DFT results

MgSnZn2O4 (space group Cm, no. 8), Ga atom occupying a Zn lattice site (site 2 of 2), 1 out of 8 by r2SCAN (remark: doubtful: it includes the strain energy of another functional's geometry) → substitution energy -0.2 eV
La3TiSb5 (space group P63/mcm, no. 193), Ga atom occupying a Sb lattice site (8-fold site), 1 out of 20 by HSE06 → substitution energy 1.4 eV